Formula	Space group	System	Theory	Remark	Result
Si	-	Al_Si-Ni_i complex	HSE06 hybrid DFT	-	binding energy for (Al_Si-Ni_i)^{0} from Al_Si^{-} + Ni_i^{0} + h⁺ (> 0 is attractive) 0.78 eV; binding energy for (Al_Si-Ni_i)^{-} from Al_Si^{-} + Ni_i^{0} (> 0 is attractive) 0.10 eV
beta-Si3N4	P63/m	O on N's site next to interstitial O	HSE06 hybrid DFT	the host may rearrange around O_N(-3); some electrons of O_N(-3) may be the host's own; the host may rearrange around O_i(-2)	binding energy for E_F at the CBM (> 0 is attractive) -1.03 eV
InGaZnO4	P2/m	Li_Zn-W_In complex, alloy with ordered site occupancy	HSE06 hybrid DFT	-	binding energy for (Li_Zn-W_In)^{+} from Li_Zn^{-} + W_In^{2+} (> 0 is attractive) 0.75 eV; binding energy for (Li_Zn-W_In)^{0} from Li_Zn^{-} + W_In^{+} (> 0 is attractive) 0.37 eV
wurtzite AlN	P63mc	C on N's site next to Ge on Al's site	HSE06 hybrid DFT	-	binding energy for (C_N-Ge_Al)^{+} from C_N^{0} + Ge_Al^{+} (> 0 is attractive) 0.65 eV; binding energy for (C_N-Ge_Al)^{0} from C_N^{-} + Ge_Al^{+} (> 0 is attractive) 1.44 eV; binding energy for (C_N-Ge_Al)^{2-} from C_N^{-} + Ge_Al^{-} (> 0 is attractive) 0.16 eV
beta-Ga2O3	C2/m	C on O's site next to Fe on Ga's site	PBE0	the host may rearrange around C_O–Fe_Ga(+5); C_O–Fe_Ga(+5) may not be converged	binding energy for (C_O-Fe_Ga)^{5+} from C_O^{4+} + Fe_Ga^{+} (> 0 is attractive) 1.28 eV
anatase TiO2	I41/amd	Nb_Ti-V_Ti complex	HSE06 hybrid DFT	the host may rearrange around Nb_Ti–v_Ti(+1); the host may rearrange around v_Ti(0)	binding energy for (Nb_Ti-V_Ti)^{+} from Nb_Ti^{+} + V_Ti^{0} (> 0 is attractive) 0.35 eV
GaAs	-	Ga_As-N_As complex	HSE06 hybrid DFT	-	binding energy for (Ga_As-N_As)^{+} from Ga_As^{+} + N_As^{0} (> 0 is attractive) 0.27 eV; binding energy for (Ga_As-N_As)^{0} from Ga_As^{0} + N_As^{0} (> 0 is attractive) 0.31 eV; binding energy for (Ga_As-N_As)^{-} from Ga_As^{-} + N_As^{0} (> 0 is attractive) 0.24 eV; binding energy for (Ga_As-N_As)^{2-} from Ga_As^{2-} + N_As^{0} (> 0 is attractive) 0.15 eV
alpha-quartz GeO2	P3121	Al_Ge-Al_Ge complex	PBE0	-	binding energy for (Al_Ge-Al_Ge)^{-} from Al_Ge^{-} + Al_Ge^{0} (> 0 is attractive) 0.59 eV; binding energy for (Al_Ge-Al_Ge)^{2-} from Al_Ge^{-} + Al_Ge^{-} (> 0 is attractive) -1.05 eV
monoclinic HfO2	-	Mg_Hf-Sr_Hf complex	HSE06 hybrid DFT	the host may rearrange around Mg_Hf–Sr_Hf(0); the host may rearrange around Sr_Hf(0)	binding energy for neutral pair from neutral constituents (> 0 is attractive) 1.31 eV
quartz (SiO2)	P3221	B_Si-Mg_Si complex	HSE06 hybrid DFT	the host may rearrange around Mg_Si(0)	binding energy for neutral pair from neutral constituents (> 0 is attractive) 2.96 eV
3C-SiC	F-43m	O_C-V_C complex	r2SCAN meta-GGA	-	binding energy for (O_C-V_C)^{4+} from O_C^{2+} + V_C^{2+} (> 0 is attractive) -1.60 eV; binding energy for (O_C-V_C)^{3+} from O_C^{2+} + V_C^{+} (> 0 is attractive) -0.18 eV; binding energy for (O_C-V_C)^{2+} from O_C^{2+} + V_C^{0} (> 0 is attractive) 1.28 eV; binding energy for (O_C-V_C)^{+} from O_C^{+} + V_C^{0} (> 0 is attractive) 1.76 eV; binding energy for (O_C-V_C)^{0} from O_C^{0} + V_C^{0} (> 0 is attractive) 2.09 eV
ZrSiO4	I41/amd	V_O-V_Si complex	HSE06 hybrid DFT	v_O–v_Si can rearrange into a lower defect; v_Si can rearrange into a lower defect	binding energy for (V_O-V_Si)^{2-} from V_O^{2+} + V_Si^{4-} (> 0 is attractive) 5.58 eV; binding energy for (V_O-V_Si)^{3-} from V_O^{+} + V_Si^{4-} (> 0 is attractive) 3.53 eV
Ge	-	N_Ge-Sb_Ge complex	r2SCAN meta-GGA	-	binding energy for (N_Ge-Sb_Ge)^{0} from N_Ge^{-} + Sb_Ge^{+} (> 0 is attractive) 1.06 eV
cubic Sc2O3	Ia-3	Si_Sc-V_Sc complex	r2SCAN meta-GGA	the host may rearrange around Si_Sc–v_Sc(+1)	binding energy for (Si_Sc-V_Sc)^{+} from Si_Sc^{+} + V_Sc^{0} (> 0 is attractive) 1.07 eV
wurtzite GaN	P63mc	F on N's site next to Li on Ga's site	r2SCAN meta-GGA	-	binding energy for (F_N-Li_Ga)^{+} from F_N^{2+} + Li_Ga^{-} (> 0 is attractive) 2.06 eV; binding energy for (F_N-Li_Ga)^{0} from F_N^{2+} + Li_Ga^{2-} (> 0 is attractive) 2.82 eV
cubic Y2O3	Ia-3	F_O-F_O complex	PBE0	-	binding energy for (F_O-F_O)^{2+} from F_O^{+} + F_O^{+} (> 0 is attractive) -0.28 eV; binding energy for (F_O-F_O)^{0} from F_O^{0} + F_O^{0} (> 0 is attractive) 0.51 eV; binding energy for (F_O-F_O)^{-} from F_O^{-} + F_O^{0} (> 0 is attractive) 0.37 eV; binding energy for (F_O-F_O)^{2-} from F_O^{-} + F_O^{-} (> 0 is attractive) -0.15 eV
bixbyite In2O3	Ia-3	interstitial F next to interstitial H	HSE06 hybrid DFT	F_i(+1) can rearrange into a lower defect; F_i can rearrange into a lower defect	binding energy for Fermi level at the host's own trapped hole's level (> 0 is attractive) 0.05 eV
sapphire (Al2O3)	-	Ca_Al-V_O complex	PBE0	-	binding energy for (Ca_Al-V_O)^{2+} from Ca_Al^{0} + V_O^{2+} (> 0 is attractive) 1.60 eV; binding energy for (Ca_Al-V_O)^{+} from Ca_Al^{-} + V_O^{2+} (> 0 is attractive) 2.20 eV; binding energy for (Ca_Al-V_O)^{0} from Ca_Al^{-} + V_O^{+} (> 0 is attractive) 1.64 eV; binding energy for (Ca_Al-V_O)^{-} from Ca_Al^{-} + V_O^{0} (> 0 is attractive) 0.74 eV
monoclinic ZrO2	-	Ca_Zr-V_O complex	HSE06 hybrid DFT	the host may rearrange around Ca_Zr–v_O(+2); a lower state of Ca_Zr–v_O(+2) may be missing; the host may rearrange around Ca_Zr(0)	binding energy for Fermi level at the host's own trapped hole's level (> 0 is attractive) 0.86 eV
HfZrO4	Pc	La_Hf-La_Zr complex, alloy with ordered site occupancy	HSE06 hybrid DFT	-	binding energy for E_F at midgap (> 0 is attractive) -0.06 eV; binding energy for E_F at the CBM (> 0 is attractive) -0.06 eV; binding energy for neutral pair from neutral constituents (> 0 is attractive) 0.80 eV
cubic diamond (C)	-	N_C-Sn_C complex	r2SCAN meta-GGA	-	binding energy for (N_C-Sn_C)^{+} from N_C^{+} + Sn_C^{0} (> 0 is attractive) 1.58 eV; binding energy for (N_C-Sn_C)^{0} from N_C^{0} + Sn_C^{0} (> 0 is attractive) 1.54 eV; binding energy for (N_C-Sn_C)^{-} from N_C^{-} + Sn_C^{0} (> 0 is attractive) 2.29 eV
InP	-	N_P-V_In complex	HSE06 hybrid DFT	N_P–v_In can rearrange into a lower defect; v_In can rearrange into a lower defect	binding energy for (N_P-V_In)^{2-} from N_P^{0} + V_In^{2-} (> 0 is attractive) 0.21 eV; binding energy for (N_P-V_In)^{3-} from N_P^{0} + V_In^{3-} (> 0 is attractive) 0.28 eV
zinc-blende SiGe	F-43m	C_Si-P_Ge complex, alloy with ordered site occupancy	HSE06 hybrid DFT	C_Si–P_Ge(+1) can rearrange into a lower defect; C_Si(0) can rearrange into a lower defect	binding energy for (C_Si-P_Ge)^{+} from C_Si^{0} + P_Ge^{+} (> 0 is attractive) -0.49 eV
h-BN	-	N_B-V_B complex	r2SCAN meta-GGA	the host may rearrange around N_B–v_B(-3); N_B–v_B(-3) may not be converged; v_B(-3) may not be converged; v_B can rearrange into a lower defect	binding energy for (N_B-V_B)^{3-} from N_B^{0} + V_B^{3-} (> 0 is attractive) 1.24 eV